Relaxed structures from a DFT study of one Re atom on free-standing monolayer 1H-WS2 with two neighbouring S vacancies in the upper face

They can include metastable forms and reference structures, such as a clean host or a free molecule. Learned potentials proposed many of the starting structures, and made any amorphous part.

A slab (ReS52W27, net moment 1 μB), relaxed in r2SCAN+rVV10:
80
Lattice="14.2655 8.2362 0 -14.2655 8.2362 0 0 0 17" pbc="T T F"
Re -11.86 7.806 6.226
S -0.821 1.372 7.385
S 0.72 15.061 7.355
S 2.362 1.374 7.509
S 0.805 4.123 7.537
S -10.297 6.886 7.54
S 11.886 6.872 7.495
S 2.377 12.323 7.532
S -5.554 4.122 7.62
S -2.4 4.116 7.553
S 3.976 4.099 7.642
S -7.139 6.882 7.638
S -3.974 6.872 7.631
S -0.799 6.88 7.598
S 2.389 6.852 7.622
S 8.725 6.865 7.625
S -8.726 9.622 7.646
S -2.386 9.614 7.626
S 0.791 9.596 7.607
S 3.974 9.59 7.621
S 7.145 9.601 7.628
S 10.307 9.628 7.564
S -0.783 12.328 7.55
S 5.563 12.341 7.598
S -3.957 12.359 7.623
S 7.136 4.119 7.658
S 5.558 6.851 7.65
S -5.553 9.618 7.656
W 13.529 7.824 8.929
W 0.683 2.238 9.012
W 0.819 13.325 9.028
W -2.29 2.255 9.052
W -0.793 5.009 9.115
W -12.084 7.719 9.105
W 10.367 7.804 9.129
W -2.317 13.314 9.121
W 3.928 13.269 9.11
W -7.143 5.037 9.18
W -3.955 5.021 9.17
W 2.364 5.002 9.168
W 5.544 5.024 9.217
W 8.743 5.047 9.199
W -8.75 7.801 9.188
W -5.553 7.779 9.209
W -2.376 7.779 9.184
W 0.793 7.769 9.172
W 3.963 7.77 9.197
W 7.153 7.78 9.2
W -10.338 10.491 9.188
W -7.143 10.526 9.218
W -3.95 10.54 9.2
W -0.78 10.537 9.164
W 2.373 10.529 9.154
W 5.553 10.524 9.181
W 8.744 10.526 9.173
S -2.167 15.219 10.626
S 2.131 1.264 10.654
S -2.319 4.034 10.674
S 0.729 4.006 10.662
S -5.54 4.116 10.738
S -0.789 6.823 10.717
S 2.361 6.834 10.742
S -10.463 6.865 10.662
S 8.793 6.895 10.735
S -2.354 9.624 10.747
S 0.797 9.616 10.728
S 3.952 9.626 10.741
S 7.158 9.62 10.748
S 10.434 9.615 10.681
S -3.89 12.406 10.731
S 2.327 12.43 10.667
S 5.509 12.375 10.719
S -0.719 12.456 10.67
S 3.921 4.087 10.757
S 7.148 4.128 10.774
S -3.949 6.845 10.751
S -7.166 6.86 10.755
S 5.556 6.867 10.767
S -8.765 9.601 10.772
S -5.54 9.616 10.771

A slab (ReS52W27, net moment 1 μB), relaxed in r2SCAN+rVV10:
80
Lattice="14.2655 8.2362 0 -14.2655 8.2362 0 0 0 17" pbc="T T F"
S -0.856 1.73 6.654
S 1.071 14.866 6.655
S 11.685 6.748 6.934
S 2.365 1.365 7.036
S 0.811 4.228 7.039
S -10.198 6.825 7.039
S -2.44 4.195 7.082
S 10.272 9.618 7.1
S -0.801 12.324 7.1
S 2.413 12.262 7.083
S -5.553 4.123 7.171
S 3.958 4.086 7.197
S 7.108 4.105 7.228
S 5.538 6.833 7.225
S 8.677 6.848 7.187
S -7.117 6.866 7.189
S -3.985 6.895 7.194
S -0.809 6.922 7.151
S 2.388 6.877 7.188
S -8.749 9.622 7.197
S -5.58 9.616 7.225
S -2.402 9.624 7.191
S 0.793 9.603 7.17
S 3.979 9.575 7.194
S 7.133 9.581 7.191
S -3.997 12.328 7.187
S 5.589 12.311 7.152
Re 13.605 7.855 7.419
W -2.299 2.312 8.54
W 0.653 2.322 8.48
W -11.928 7.64 8.48
W 0.852 13.326 8.54
W -0.805 5.041 8.645
W 3.963 13.255 8.646
W 3.858 2.229 8.713
W -7.133 5.025 8.738
W -3.966 5.04 8.726
W 2.349 5.016 8.714
W -8.747 7.764 8.715
W -2.385 7.796 8.749
W 0.785 7.783 8.738
W 10.334 7.793 8.67
W -0.783 10.544 8.719
W 2.381 10.518 8.726
W 8.739 10.523 8.719
W -2.351 13.291 8.67
W 5.519 5.004 8.788
W 8.716 5.033 8.765
W -5.562 7.781 8.776
W 3.957 7.766 8.776
W 7.133 7.766 8.771
W -7.173 10.515 8.788
W -3.974 10.532 8.771
W 5.558 10.509 8.75
W 13.979 8.071 9.585
S 1.977 1.142 10.131
S -2.32 4.04 10.202
S 0.713 4.011 10.176
S -10.435 6.849 10.177
S 10.45 9.626 10.187
S 2.338 12.444 10.203
S -0.706 12.474 10.188
S 3.878 4.045 10.303
S -5.535 4.106 10.297
S 7.123 4.113 10.346
S -0.799 6.83 10.275
S 2.347 6.832 10.308
S 5.54 6.847 10.343
S -7.176 6.853 10.308
S -3.956 6.852 10.318
S 8.78 6.892 10.292
S 11.989 6.923 10.29
S -8.825 9.574 10.304
S -5.567 9.611 10.343
S -2.358 9.637 10.313
S 0.787 9.627 10.297
S 3.956 9.621 10.318
S 7.167 9.613 10.314
S -3.907 12.394 10.292
S 5.516 12.366 10.276

A slab (ReS52W27, net moment 3 μB), relaxed in r2SCAN+rVV10:
80
Lattice="14.2655 8.2362 0 -14.2655 8.2362 0 0 0 17" pbc="T T F"
Re 0.818 0.473 5.921
S -0.825 1.365 7.688
S 0.77 15.076 7.687
S 2.419 1.397 7.791
S 0.805 4.127 7.838
S -10.289 6.87 7.838
S 11.888 6.864 7.793
S -5.557 4.119 7.931
S -2.405 4.11 7.868
S 3.982 4.123 7.935
S -7.131 6.871 7.936
S -3.971 6.869 7.942
S -0.799 6.873 7.917
S 2.384 6.862 7.936
S 8.718 6.865 7.934
S -8.704 9.623 7.935
S -2.381 9.612 7.943
S 0.788 9.601 7.931
S 3.963 9.6 7.942
S 7.133 9.605 7.943
S 10.29 9.625 7.873
S -0.785 12.336 7.873
S 2.356 12.335 7.868
S 5.552 12.345 7.917
S -3.962 12.355 7.934
S 7.138 4.122 7.96
S 5.553 6.862 7.961
S -5.546 9.615 7.961
W 0.745 2.215 9.288
W -11.975 7.775 9.288
W 13.484 7.785 9.251
W -2.32 2.23 9.365
W -0.796 4.991 9.426
W 10.363 7.796 9.439
W -2.333 13.314 9.439
W 0.771 13.348 9.364
W 3.924 13.288 9.426
W 3.938 2.274 9.472
W -7.144 5.036 9.491
W -3.959 5.017 9.481
W 2.365 5.004 9.469
W 5.547 5.029 9.519
W 8.737 5.045 9.507
W -8.75 7.783 9.469
W -5.553 7.777 9.514
W -2.376 7.774 9.499
W 0.789 7.768 9.491
W 3.958 7.776 9.514
W 7.149 7.783 9.512
W -7.137 10.526 9.519
W -3.951 10.536 9.513
W -0.784 10.54 9.487
W 2.365 10.536 9.481
W 5.544 10.528 9.499
W 8.736 10.524 9.487
S 2.184 1.262 10.935
S 0.74 3.97 10.948
S -10.459 6.893 10.948
S -2.327 4.016 10.98
S -0.791 6.807 11.03
S 8.788 6.892 11.046
S 12.081 6.976 10.961
S 10.421 9.604 10.999
S -3.903 12.401 11.046
S 2.314 12.45 10.98
S 5.499 12.385 11.03
S -0.738 12.46 10.999
S -5.543 4.114 11.051
S 3.926 4.084 11.055
S 7.145 4.126 11.079
S -3.954 6.841 11.063
S 2.358 6.828 11.055
S -7.174 6.865 11.055
S 5.553 6.867 11.078
S -8.766 9.595 11.055
S -5.543 9.612 11.078
S -2.358 9.619 11.064
S 0.791 9.615 11.051
S 3.947 9.629 11.063
S 7.151 9.621 11.064

A slab (ReS52W27, net moment 5 μB), relaxed in r2SCAN+rVV10:
80
Lattice="14.2655 8.2362 0 -14.2655 8.2362 0 0 0 17" pbc="T T F"
Re 0.816 0.475 5.909
S -0.864 1.394 7.678
S 0.774 15.03 7.678
S 0.797 4.119 7.847
S -2.422 4.158 7.839
S -10.295 6.863 7.845
S 11.916 6.88 7.815
S -11.899 9.599 7.83
S 2.388 12.295 7.841
S -5.564 4.125 7.921
S 2.387 6.843 7.941
S -7.143 6.88 7.94
S -3.984 6.889 7.936
S -0.802 6.886 7.908
S 8.735 6.866 7.941
S -2.388 9.618 7.939
S 0.792 9.589 7.923
S 3.974 9.575 7.937
S 7.135 9.591 7.937
S 10.275 9.626 7.859
S -0.786 12.322 7.863
S 5.565 12.331 7.906
S -3.949 12.367 7.941
S 3.969 4.098 7.958
S 5.559 6.842 7.969
S -8.729 9.622 7.958
S -5.558 9.628 7.969
S -7.128 12.355 7.977
W 13.589 7.847 9.227
W 0.653 2.225 9.321
W -2.337 2.311 9.335
W -12.002 7.677 9.323
W 0.839 13.299 9.34
W -0.809 5.01 9.417
W 10.382 7.819 9.435
W -2.301 13.317 9.436
W 3.939 13.263 9.416
W -7.145 5.036 9.486
W -3.968 5.036 9.471
W 2.355 4.992 9.484
W 5.542 5.017 9.535
W 8.749 5.049 9.517
W -8.762 7.777 9.483
W -5.561 7.786 9.516
W -2.382 7.784 9.494
W 0.79 7.764 9.487
W 3.963 7.76 9.516
W 7.157 7.776 9.515
W -10.357 10.49 9.497
W -7.148 10.524 9.535
W -3.95 10.545 9.515
W -0.779 10.532 9.477
W 2.378 10.516 9.472
W 5.551 10.514 9.493
W 8.731 10.529 9.475
S 12.146 7.012 10.919
S -12.151 9.45 10.928
S 0.707 3.985 10.964
S -5.545 4.118 11.043
S -2.339 4.053 10.981
S -10.454 6.85 10.967
S -0.797 6.819 11.026
S 8.81 6.903 11.046
S 0.796 9.609 11.045
S 10.429 9.636 10.98
S -3.88 12.414 11.046
S 2.344 12.419 10.982
S 5.51 12.369 11.025
S -0.702 12.45 10.981
S 3.912 4.07 11.072
S 7.15 4.126 11.09
S 2.355 6.824 11.058
S -7.175 6.861 11.057
S -3.96 6.852 11.059
S 5.559 6.859 11.085
S -8.783 9.586 11.071
S -5.543 9.619 11.085
S -2.355 9.625 11.061
S 3.955 9.614 11.059
S 7.158 9.617 11.06

A slab (ReS52W27, net moment 1 μB), relaxed in r2SCAN+rVV10:
80
Lattice="14.2655 8.2362 0 -14.2655 8.2362 0 0 0 17" pbc="T T F"
S -0.799 1.426 6.747
S 0.787 15.086 6.824
S 2.369 1.426 6.908
S -2.397 4.133 6.929
S -10.258 6.839 6.925
S 10.295 9.62 6.937
S -2.418 15.074 6.885
S -5.55 4.118 7.001
S 0.81 4.121 6.951
S 3.967 4.112 7.041
S -7.125 6.87 7.014
S -3.968 6.877 7.015
S -0.792 6.885 6.999
S 2.385 6.858 7.032
S 8.71 6.862 7.022
S -8.732 9.628 7.026
S -5.559 9.619 7.042
S -2.383 9.62 7.026
S 0.793 9.61 7.019
S 3.966 9.596 7.032
S 7.136 9.597 7.024
S -0.8 12.347 6.976
S 2.387 12.341 6.969
S 5.566 12.334 7.001
S -3.977 12.351 7.023
S 7.123 4.12 7.051
S 5.547 6.854 7.053
W 13.488 7.867 8.307
W 0.691 2.235 8.426
W -2.307 2.265 8.415
W -11.919 7.785 8.397
W -0.797 5.009 8.513
W 10.355 7.802 8.52
W -2.352 13.298 8.535
W 0.79 13.324 8.498
W 3.959 13.27 8.527
W 3.912 2.268 8.576
W -7.13 5.032 8.569
W -3.954 5.022 8.551
W 2.362 5.009 8.579
W 5.539 5.025 8.617
W 8.725 5.042 8.596
W -8.737 7.779 8.554
W -5.55 7.778 8.591
W -2.377 7.78 8.578
W 0.79 7.775 8.581
W 3.959 7.774 8.606
W 7.146 7.78 8.6
W -7.148 10.524 8.608
W -3.961 10.533 8.597
W -0.788 10.541 8.575
W 2.373 10.536 8.573
W 5.556 10.521 8.585
W 8.744 10.524 8.558
S 12.07 6.968 10.037
S 2.152 1.254 10.067
S -2.33 4.029 10.055
S 0.724 4.007 10.064
S -5.53 4.113 10.125
S -3.952 6.842 10.137
S -0.796 6.822 10.118
S -10.401 6.876 10.052
S -7.158 6.861 10.134
S 8.785 6.895 10.131
S -8.767 9.589 10.143
S -2.365 9.617 10.147
S 0.792 9.619 10.14
S 7.166 9.62 10.146
S 10.433 9.62 10.058
S -3.924 12.39 10.136
S -0.759 12.433 10.105
S 2.351 12.423 10.095
S 5.535 12.369 10.123
S 3.922 4.084 10.157
S 7.138 4.121 10.172
S 2.357 6.84 10.153
S 5.553 6.867 10.17
S -5.55 9.608 10.161
S 3.956 9.625 10.151
Re 0.639 15.367 10.253

A slab (ReS52W27, net moment 3 μB), relaxed in r2SCAN+rVV10:
80
Lattice="14.2655 8.2362 0 -14.2655 8.2362 0 0 0 17" pbc="T T F"
S 0.528 15.183 5.821
Re 1.466 14.69 7.646
S -0.729 1.281 7.836
S -2.373 4.085 7.944
S -10.387 6.861 7.857
S 10.358 9.601 7.939
S 2.357 12.383 7.859
S -2.239 15.055 7.881
S 2.403 1.481 7.961
S -5.55 4.111 7.987
S 0.811 4.122 7.968
S -7.169 6.889 8.005
S -3.981 6.854 8.012
S -0.804 6.869 8.003
S 2.384 6.856 8.024
S 5.573 6.864 8.035
S 8.776 6.862 8.007
S -5.564 9.618 8.042
S -2.406 9.585 8.037
S 0.761 9.583 8.016
S 3.95 9.601 8
S 7.154 9.601 7.997
S -8.741 9.655 8.043
S -0.847 12.248 7.974
S -3.962 12.343 8.026
S 5.547 12.349 7.968
S 3.979 4.138 8.052
S 7.137 4.128 8.051
W -0.525 15.895 9.303
W -2.258 2.228 9.443
W 0.722 2.248 9.465
W -7.155 5.037 9.541
W -3.955 4.999 9.544
W -0.794 5.007 9.523
W 10.446 7.787 9.502
W -11.962 7.943 9.487
W 2.344 10.536 9.544
W 5.545 10.532 9.545
W 8.763 10.513 9.537
W 0.676 13.176 9.501
W -2.323 13.278 9.54
W 3.913 13.287 9.482
W 3.934 2.319 9.619
W 2.372 5.027 9.587
W 5.558 5.049 9.614
W -8.787 7.805 9.555
W -5.57 7.77 9.581
W -2.395 7.754 9.584
W 0.787 7.764 9.578
W 3.969 7.784 9.582
W 7.182 7.788 9.572
W -7.145 10.531 9.611
W -3.969 10.52 9.604
W -0.818 10.491 9.604
W -5.518 13.283 9.588
S -10.45 6.889 11.047
S -2.051 15.222 10.993
S -2.325 4.015 11.061
S 0.728 4.04 11.085
S -5.549 4.102 11.1
S -3.98 6.814 11.132
S -0.8 6.817 11.124
S -7.197 6.864 11.114
S 2.374 6.859 11.147
S 8.839 6.908 11.105
S 0.806 9.602 11.14
S 3.945 9.64 11.114
S 7.167 9.629 11.11
S 10.46 9.594 11.052
S -3.921 12.393 11.136
S 2.322 12.412 11.063
S 5.496 12.382 11.078
S 2.174 1.386 11.164
S 3.948 4.141 11.18
S 7.156 4.137 11.168
S 5.581 6.9 11.15
S -8.753 9.59 11.161
S -5.559 9.594 11.163
S -2.398 9.576 11.166
S -0.834 12.37 11.178

A slab (ReS52W27, net moment 3 μB), relaxed in r2SCAN+rVV10:
80
Lattice="14.2655 8.2362 0 -14.2655 8.2362 0 0 0 17" pbc="T T F"
S 1.076 15.202 5.854
Re 0.085 14.733 7.66
S -0.854 1.458 7.772
S -0.762 12.4 7.848
S -2.32 15.101 7.833
S 0.8 4.143 7.89
S -2.416 4.159 7.909
S -10.412 6.842 7.925
S -11.955 9.541 7.882
S 10.302 9.655 7.932
S 2.431 12.256 7.945
S -5.561 4.13 7.982
S 3.951 4.081 7.987
S 5.562 6.84 8.01
S -7.178 6.87 7.981
S -3.99 6.886 7.978
S -0.794 6.89 7.955
S 2.396 6.852 7.991
S 8.75 6.882 7.984
S -8.763 9.599 7.983
S -5.565 9.62 7.991
S -2.365 9.628 7.969
S 0.825 9.593 7.985
S 3.99 9.572 8.011
S 7.143 9.601 7.997
S 5.558 12.333 7.983
S -7.134 12.35 7.998
S -3.955 12.365 7.964
W -2.319 2.331 9.431
W 0.681 2.273 9.376
W -12.162 7.675 9.372
W 13.515 8.004 9.414
W -7.146 5.04 9.544
W -3.968 5.045 9.531
W -0.801 5.024 9.477
W 2.358 5.001 9.527
W -8.807 7.766 9.521
W -5.579 7.787 9.546
W -2.382 7.791 9.528
W 0.797 7.766 9.54
W 10.392 7.831 9.496
W -10.39 10.465 9.52
W -3.948 10.545 9.533
W -0.755 10.545 9.519
W 8.738 10.534 9.54
W 0.912 13.194 9.481
W -5.516 13.283 9.54
W -2.311 13.308 9.471
W 3.934 13.251 9.511
W 5.538 5.003 9.561
W 3.976 7.75 9.572
W 7.162 7.773 9.559
W -7.162 10.515 9.552
W 2.405 10.492 9.573
W 5.564 10.511 9.566
S 2.105 1.215 10.983
S 0.724 4.018 11.027
S -10.534 6.881 11.004
S 12.076 6.975 11.016
S -0.723 12.426 11.047
S -5.543 4.129 11.104
S -2.334 4.087 11.055
S 3.913 4.052 11.098
S -0.803 6.837 11.075
S 2.362 6.821 11.111
S 5.572 6.834 11.126
S -7.2 6.877 11.096
S -3.971 6.876 11.097
S 8.811 6.896 11.085
S -8.801 9.579 11.091
S -5.551 9.622 11.102
S -2.348 9.633 11.085
S 0.781 9.6 11.108
S 3.989 9.581 11.139
S 7.171 9.605 11.122
S 10.419 9.636 11.051
S -7.117 12.349 11.109
S -3.891 12.401 11.071
S 2.43 12.36 11.146
S 5.534 12.372 11.1

A slab (ReS52W27, net moment 3 μB), relaxed in r2SCAN+rVV10:
80
Lattice="14.2655 8.2362 0 -14.2655 8.2362 0 0 0 17" pbc="T T F"
S 0.764 14.748 5.858
Re 0.76 15.919 7.614
S -0.759 1.332 7.673
S -11.906 9.554 7.791
S -2.393 4.07 7.908
S 0.808 4.108 7.875
S -0.793 6.878 7.945
S 11.814 6.876 7.932
S 10.276 9.598 7.948
S -0.755 12.477 7.945
S 2.335 12.459 7.939
S -5.548 4.113 7.988
S 3.971 4.078 7.98
S -10.204 6.867 7.956
S -7.102 6.866 8.015
S -3.952 6.87 7.988
S 2.378 6.863 7.965
S 5.532 6.859 8.005
S 8.684 6.854 8.008
S -8.696 9.595 8.013
S -5.541 9.613 8.023
S 3.949 9.635 7.983
S 7.128 9.601 8.002
S -2.365 9.653 7.987
S 0.788 9.652 7.963
S -7.136 12.346 8.02
S 5.571 12.349 7.985
S -3.972 12.365 8.006
W 0.735 2.202 9.334
W -2.305 2.178 9.415
W 13.297 7.836 9.444
W 0.795 13.568 9.414
W -3.938 5.008 9.524
W -0.788 4.983 9.453
W 2.357 4.992 9.501
W -11.812 7.718 9.471
W -2.356 7.791 9.532
W 0.789 7.789 9.514
W 3.938 7.789 9.546
W -10.342 10.463 9.527
W 8.733 10.521 9.549
W -0.767 10.605 9.522
W 2.353 10.592 9.517
W -2.364 13.326 9.534
W 3.966 13.296 9.515
W -7.117 5.029 9.564
W 5.526 5.018 9.563
W 8.712 5.038 9.581
W -8.692 7.774 9.583
W -5.521 7.773 9.576
W 7.115 7.776 9.573
W 10.289 7.783 9.553
W -7.136 10.52 9.585
W -3.948 10.542 9.568
W 5.543 10.529 9.553
S 2.192 1.269 11.016
S -2.307 3.99 11.012
S 0.736 3.97 10.984
S -0.688 12.536 11.033
S 2.283 12.518 11.019
S -5.512 4.112 11.112
S 3.911 4.061 11.088
S 7.115 4.121 11.14
S -10.316 6.823 11.138
S -3.909 6.838 11.106
S -0.777 6.814 11.054
S 2.344 6.832 11.079
S -7.105 6.851 11.142
S 5.508 6.862 11.122
S 8.711 6.875 11.137
S 11.931 6.912 11.142
S -8.763 9.61 11.132
S -5.527 9.611 11.14
S -2.326 9.645 11.098
S 0.791 9.649 11.075
S 3.92 9.648 11.097
S 7.137 9.618 11.122
S 10.412 9.62 11.071
S -3.928 12.381 11.122
S 5.53 12.359 11.104

A slab (ReS52W27, net moment 3 μB), relaxed in r2SCAN+rVV10:
80
Lattice="14.2655 8.2362 0 -14.2655 8.2362 0 0 0 17" pbc="T T F"
S 0.338 14.592 6.485
S -0.693 1.355 6.766
S 2.535 1.959 6.824
S 11.704 6.763 6.97
S -2.377 4.123 7.089
S 0.813 4.299 7.089
Re -12.742 8.199 7.078
S 10.316 9.615 7.089
S -5.565 4.127 7.194
S 8.675 6.842 7.228
S -3.979 6.874 7.228
S -0.796 6.928 7.213
S 7.14 9.602 7.235
S -0.862 12.191 7.154
S -4.021 12.303 7.23
S 2.384 12.297 7.179
S 5.532 12.362 7.238
S 7.124 4.122 7.311
S 4.049 4.226 7.29
S -7.18 6.889 7.269
S 2.409 6.909 7.27
S 5.56 6.881 7.307
S -8.712 9.638 7.285
S -5.571 9.61 7.287
S -2.411 9.589 7.262
S 0.795 9.596 7.26
S 3.974 9.599 7.27
S -10.518 6.987 7.356
W -0.804 15.858 8.212
W 0.783 2.361 8.428
W -2.212 2.21 8.516
W 0.733 13.277 8.58
W -3.943 4.999 8.73
W -0.794 5.035 8.686
W 10.36 7.785 8.669
W 8.777 10.522 8.733
W -2.371 13.269 8.685
W 3.968 2.349 8.793
W -7.138 5.03 8.791
W 2.375 5.057 8.793
W -8.761 7.813 8.847
W -5.553 7.765 8.822
W -2.389 7.764 8.807
W 0.793 7.782 8.82
W 7.166 7.797 8.83
W -3.971 10.517 8.837
W -0.807 10.494 8.811
W 2.374 10.528 8.81
W 5.568 10.529 8.809
W -5.53 13.277 8.829
W 3.928 13.274 8.796
W 5.572 5.072 8.89
W 3.975 7.799 8.861
W -7.14 10.525 8.867
W -11.995 7.532 9.124
S -2.114 15.222 10.103
S 2.148 1.387 10.238
S -2.293 3.957 10.188
S 0.719 3.996 10.214
S 10.527 9.61 10.186
S -5.503 4.093 10.313
S -3.951 6.793 10.35
S -0.802 6.802 10.336
S 8.834 6.914 10.338
S 2.272 12.441 10.293
S -0.759 12.455 10.261
S 3.927 4.132 10.4
S -7.139 6.851 10.372
S 2.361 6.854 10.396
S 5.584 6.913 10.433
S -8.773 9.631 10.41
S -5.543 9.586 10.409
S -2.381 9.593 10.392
S 0.791 9.615 10.386
S 7.215 9.644 10.353
S 3.973 9.653 10.396
S -7.095 12.368 10.431
S -3.893 12.4 10.353
S 5.542 12.353 10.354
S -10.216 6.762 10.515

A slab (ReS52W27, net moment 3 μB), relaxed in r2SCAN+rVV10:
80
Lattice="14.2655 8.2362 0 -14.2655 8.2362 0 0 0 17" pbc="T T F"
S 0.484 14.881 6.589
S -0.824 1.407 6.945
S 2.382 1.744 6.913
S -10.089 6.722 6.949
S 11.805 6.831 6.997
S -2.405 4.125 7.121
S 0.777 4.147 7.131
S 10.3 9.635 7.117
S -0.845 12.278 7.069
S 2.394 12.298 7.095
S -5.548 4.115 7.192
S 7.133 4.127 7.216
S 3.997 4.176 7.202
S -7.105 6.864 7.197
S -3.97 6.864 7.202
S -0.802 6.882 7.176
S 2.386 6.867 7.198
S 5.563 6.873 7.226
S 8.71 6.865 7.188
S -8.706 9.631 7.191
S -5.553 9.608 7.213
S -2.399 9.594 7.187
S 0.789 9.587 7.169
S 3.982 9.585 7.197
S 7.15 9.601 7.208
S -3.991 12.338 7.167
S 5.576 12.31 7.186
Re -12.022 7.805 7.383
W -0.733 16.015 8.387
W 0.773 13.306 8.529
W 0.708 2.228 8.602
W -2.302 2.257 8.605
W -2.35 13.299 8.644
W 3.944 2.313 8.719
W -3.956 5.017 8.746
W -0.807 5.018 8.696
W 2.363 5.027 8.742
W -8.736 7.78 8.722
W 0.789 7.774 8.748
W 10.371 7.8 8.671
W -0.794 10.528 8.713
W 2.372 10.522 8.717
W 8.752 10.524 8.748
W 3.946 13.264 8.686
W -7.132 5.027 8.755
W 5.559 5.049 8.787
W -5.546 7.776 8.774
W -2.38 7.776 8.758
W 3.963 7.777 8.779
W 7.16 7.785 8.778
W -7.138 10.528 8.772
W -3.959 10.533 8.759
W 5.56 10.511 8.765
W -5.529 13.278 8.758
W -12.455 7.609 9.546
S -2.143 15.207 10.124
S -2.325 4.023 10.247
S 0.719 4.016 10.224
S 10.449 9.598 10.241
S 2.303 12.432 10.197
S -0.73 12.458 10.189
S -5.535 4.11 10.318
S 3.944 4.112 10.313
S -3.952 6.843 10.326
S -0.793 6.83 10.298
S 2.357 6.845 10.324
S -7.165 6.87 10.307
S 5.564 6.879 10.348
S 8.812 6.892 10.296
S -8.77 9.594 10.288
S -5.544 9.617 10.334
S -2.359 9.628 10.31
S 0.787 9.627 10.293
S 3.944 9.629 10.322
S 7.171 9.618 10.331
S -7.111 12.361 10.339
S -3.894 12.402 10.284
S 5.513 12.362 10.291
S 2.246 1.498 10.411
S -10.318 6.812 10.371

A slab (ReS52W27, net moment 5 μB), relaxed in r2SCAN+rVV10:
80
Lattice="14.2655 8.2362 0 -14.2655 8.2362 0 0 0 17" pbc="T T F"
S -0.857 1.381 5.843
S 0.691 15.005 5.771
S 2.319 1.445 5.928
S -2.417 4.119 6.023
S 0.765 4.133 6.031
S -7.094 6.817 5.995
S -10.384 6.947 6.018
S 11.851 6.873 5.957
S 10.269 9.63 6.039
S -0.828 12.329 6.027
S -5.577 4.105 6.082
S 3.929 4.115 6.137
S -3.967 6.873 6.079
S -0.806 6.896 6.092
S 2.361 6.874 6.136
S 8.676 6.873 6.124
S -2.412 9.631 6.107
S 0.781 9.631 6.118
S 3.933 9.625 6.144
S 7.085 9.621 6.13
S -8.771 9.659 6.078
S -5.597 9.652 6.113
S -4.008 12.374 6.108
S 2.377 12.381 6.055
S 5.475 12.397 6.108
S 7.093 4.11 6.161
S 5.514 6.861 6.166
Re -12.223 7.852 7.332
W -0.736 16.044 7.365
W 0.667 2.219 7.481
W -2.326 2.259 7.526
W -8.673 7.779 7.524
W 0.745 13.342 7.498
W 3.839 2.239 7.646
W -7.163 5.048 7.629
W -3.98 5.023 7.629
W -0.825 5.014 7.605
W -5.567 7.785 7.625
W 10.341 7.813 7.607
W -2.359 13.323 7.598
W 3.879 13.43 7.631
W 2.324 5.008 7.67
W 5.503 5.015 7.721
W 8.698 5.049 7.698
W -2.399 7.79 7.658
W 0.767 7.794 7.679
W 3.928 7.794 7.715
W 7.113 7.797 7.705
W -7.197 10.496 7.696
W -3.99 10.549 7.676
W 8.71 10.532 7.655
W -0.815 10.555 7.656
W 2.346 10.584 7.674
W 5.506 10.571 7.687
S -2.361 4.04 9.146
S 0.69 3.983 9.143
S 12.097 7.006 9.082
S -5.569 4.13 9.201
S 3.874 4.059 9.24
S -0.825 6.835 9.207
S -7.163 6.871 9.165
S -3.988 6.854 9.199
S 8.766 6.907 9.226
S -12.14 9.441 9.174
S -5.578 9.594 9.227
S -2.396 9.631 9.226
S 10.403 9.622 9.156
S 0.763 9.654 9.234
S 7.12 9.652 9.245
S -3.927 12.411 9.216
S -0.764 12.474 9.155
S 2.296 12.543 9.168
S 5.459 12.472 9.198
S 2.325 6.844 9.25
S 5.522 6.869 9.273
S -8.944 9.47 9.286
S 3.921 9.668 9.256
S -7.162 12.332 9.264
W -10.566 7.581 9.351
S -10.488 6.575 11.229

A slab (ReS52W27, net moment 3 μB), relaxed in r2SCAN+rVV10:
80
Lattice="14.2655 8.2362 0 -14.2655 8.2362 0 0 0 17" pbc="T T F"
S -0.808 1.679 6.555
S 0.818 4.557 6.582
S 2.395 1.39 6.745
S -2.435 4.209 6.845
S -10.145 6.775 6.782
S 0.879 15.027 6.824
S 4.002 4.146 6.883
S -0.841 7.046 6.877
S 2.44 7.023 6.882
S -8.737 9.612 6.939
S 4.036 9.632 6.939
S 0.791 9.668 6.932
S 2.425 12.302 6.851
S 5.619 12.309 6.946
S -5.521 4.083 6.974
S -7.1 6.838 6.964
S 8.767 6.84 7.047
S -3.991 6.889 6.962
S 5.598 6.873 6.966
S 10.376 9.55 6.993
S -5.602 9.587 6.997
S -2.438 9.645 6.984
S 7.211 9.585 6.991
S -7.142 12.342 7.002
S -4.062 12.288 7.006
S -0.89 12.292 6.952
S -2.309 14.999 7.226
W 0.782 2.828 8.089
Re 0.324 0.463 8.159
W -2.234 2.384 8.34
W -11.692 7.588 8.312
W 3.868 2.29 8.412
W -0.793 5.177 8.35
W 2.398 5.162 8.379
W 0.798 13.175 8.408
W -7.104 5.012 8.53
W -3.941 5.049 8.507
W 5.52 5.033 8.519
W -8.729 7.749 8.488
W -2.408 7.822 8.518
W 0.803 7.844 8.463
W 4.003 7.825 8.504
W -0.808 10.517 8.533
W 2.415 10.529 8.483
W 5.606 10.511 8.53
W 8.801 10.504 8.548
W 3.986 13.242 8.452
W -5.566 7.758 8.551
W 7.155 7.765 8.565
W 10.32 7.75 8.647
W -7.196 10.499 8.552
W -4.039 10.484 8.581
W -2.53 13.086 8.633
W -5.585 13.233 8.603
W -0.814 15.163 9.025
S 1.94 1.266 9.766
S 0.77 4.255 9.913
S -2.244 4.125 9.972
S 3.86 4.103 9.999
S -0.782 6.907 10.015
S 2.387 6.91 10.022
S -8.873 9.596 10.042
S 10.538 9.679 10.049
S 2.369 12.384 10.02
S -5.497 4.109 10.092
S 7.045 4.09 10.123
S -10.328 6.808 10.05
S -7.163 6.843 10.091
S -3.951 6.85 10.098
S 5.529 6.859 10.096
S -5.632 9.56 10.134
S -2.39 9.603 10.118
S 0.823 9.622 10.061
S 3.991 9.634 10.078
S 7.195 9.609 10.114
S 5.553 12.347 10.069
S -0.766 12.364 10.1
S 8.68 6.855 10.163
S -4.088 12.239 10.207
S -2.597 14.951 10.445
